DFT results

Compound; Space group; Theory; γ_surf [J m-2]
tetragonal ordered GeTe0.4S1.6(100); I-4; r2SCAN; 0.4